DFT results

r2SCAN run on tetragonal NiRhZnGe (space group #119) finished: mean Bader effective charge Q_B of Ni = -0.05 e, mean Bader effective charge Q_B of Rh = -0.62 e, mean Bader effective charge Q_B of Zn = 0.47 e, mean Bader effective charge Q_B of Ge = 0.20 e
r2SCAN run on alpha-CoSn3 finished: DOS(E_F) (with SOC) = 0.31 per eV per atom